## GeBiSbTe4, atomically thin sheet
rev-vdW-DF2 results
calculated band gap: 0.4 eV

## BaFCl [P4/nmm]
revPBE results
hole mass (harmonic mean over directions): 1.956 m_e

## TlGaSeTe [R3m]
PBE+D3(BJ) results
lattice constant a: 4.096 Å
lattice constant c: 24.75 Å
density: 6.659 g/cm³
mean distance to the nearest neighbour: 2.664 Å
mean distance from Ga to its 4 nearest neighbours: 2.590 Å

## HfZrNb2S8 [P2/m]
LDA results
calculated band gap: 0.0 eV